DFT results

crystal, space group, case, observed, theory, remark, result
Cu4MgCa2Si3, C222, "lanthanum substituting for calcium (LaCa), 1 in every 6 substituted", -, DFT (LDA), doubtful: it includes the strain energy of another functional's geometry, substitution energy -0.66 eV
cubic SrTiO3, Pm-3m, -, band gap = 3.2 eV (298 K), GW (G0W0 from HSE06), -, calculated widest gap near the Fermi level 3.234 eV; calculated gap between filled and empty levels 3.234 eV
Ga4Mn5V(1 0 1) slab, P4/mmm, 11.1 Å slab, -, DFT-r2SCAN, doubtful, net moment 1.36 μB/atom
GaCr3Zn2Se8, R-3m, "neutral chromium vacancy defect (VCr), cell size N_atoms = 28", -, r2SCAN+rVV10, "not the ground state; doubtful: the moment doesn't fit the electron count, so bands are partly filled on this k-mesh", net spin moment of the cell 12.31 μB; largest spin moment on one atom 3.016 μB
RbTl3Ta2S2Br10, Pmm2, -, -, DFT-PBEsol, doubtful: the cell and its end members may not have kept one structure, energy of mixing from Tl2TaSBr5 and Rb2TaSBr5 in the I4mm structure 1.163 meV/atom
half-Heusler RhHfAs, -, "neutral hafnium vacancy defect (VHf), cell size N_atoms = 24", -, DFT (LDA), -, calculated gap between filled and empty levels 0.000 eV
Sn3TaTe6Se2, Pm, -, -, rev-vdW-DF2, -, energy of formation -0.21 eV/atom
MnTi4Se8, F-43m, -, -, DFT-PBEsol, -, lattice constant a 10.37 Å; density 5.238 g/cm³; mean distance to the nearest neighbour 2.466 Å; shortest distance between two atoms 2.398 Å